AgFeSe2 (I-42d) (on the lattice of AgFeS2) was studied in r²SCAN+rVV10, where its maximum local spin moment equals 3.244 μ_B.